Calculated properties

InS (space group Fm-3m), at 1.5 GPa by RPA@r2SCAN → ΔH relative to I4/mmm 134.2 meV per atom
MoCo2Ti (space group #119), at 10 GPa by PET-MAD-S 1.6 (machine-learned potential) → ΔH relative to I4/mmm 87.70 meV per atom
HgI (space group F-43m), at 0.5 GPa by HSE06+D3(BJ) (remark: doubtful: it includes the strain energy of another functional's geometry) → ΔH relative to I4/mmm 509.6 meV per atom